Calculations on cubic PbCsCl3 (space group Pm-3m) with r2SCAN+rVV10 yield a calculated least direct gap with spin-orbit coupling of 1.04 eV.